Calculated properties

## sodium silver chloride (NaAg2Cl3) in No. 139, (110) surface plane, 11.0 Å slab
HSE06 results
electron affinity: 3.24 eV